Q: What does HSE06 give for a vanadium-on-silicon substitution neighboring a fluorine-on-carbon substitution in 4H-silicon carbide (space group P63mc) (4H polytype, charge +1, spin 3/2, on the hexagonal site of C and the quasi-cubic site of Si, about C1 symmetry, nucleus: Si with 4 C at 1.85 to 1.89 Å, 3.16 Å from the atom with the most spin) (remark: this charge is never the stable one; a state with opposed spins is lower; the ground state is unsure; the isotropic part lacks core polarization)?
A: The ²⁹Si isotropic hf coupling (Axx + Ayy + Azz)/3 is -10.6 MHz and the anisotropic ²⁹Si hyperfine constant b (A∥ = a + 2b) is -0.73 MHz.

Q: What does r2SCAN on HSE06 geometries give for a lithium interstitial neighboring a substitutional gold dopant in silicon (charge 0, spin 1, about C3v symmetry, nucleus: Si with 4 Si at 2.33 to 2.36 Å, 3.8 Å from the atom with the most spin, mean of 3 alike) (remark: the ground state is unsure; the isotropic part lacks core polarization)?
A: The ²⁹Si isotropic hf coupling (Axx + Ayy + Azz)/3 is -9.49 MHz and the anisotropic ²⁹Si hyperfine constant b (A∥ = a + 2b) is -1.82 MHz.